Calculated properties

1. GaN (space group P63mc, hexagonal), ordered alloy with boron at a site fraction x = 1/8 on the gallium sublattice, wurtzite, charge-neutral Ga7BN8 supercell, space group P3m1, uniaxial tension along [0001], other stress components relaxed: DFT-r2SCAN shortest interatomic distance d(B–N) at the highest stress for pairs that were neighbours before straining 1.64 Å, maximum B–N bond length at peak stress (bonds as defined in the unstrained crystal) 1.89 Å, shortest interatomic distance d(Ga–N) at the highest stress for pairs that were neighbours before straining 1.92 Å, maximum Ga–N bond length at peak stress (bonds as defined in the unstrained crystal) 2.12 Å
2. Ti2CN (space group I41/amd, tetragonal), one B atom captured by the Ti monovacancy, B coordination: 1 N + 2 C: DFT-r2SCAN shortest B-N interatomic distance 1.52 Å, shortest B-C interatomic distance 1.61 Å, B–vacancy distance (vacancy on the nearest ideal Ti site) 0.97 Å